amorphous InGaZnO4, O atom (bonded to 1 In, 1 Ga and 2 Zn; 2.60 Å from the defect) at interstitial H (charge +1; as a hydroxyl; nearest metals Zn at 2.5 Å, Ga at 2.5 Å, In at 2.6 Å, Zn at 2.6 Å and In at 2.9 Å) by LAK on r2SCAN geometries (remark: such values missed their lab check; a learned potential made the glass; includes a lasting rearrangement of the glass) => ¹⁷O quadrupolar coupling constant C_Q 1.97 MHz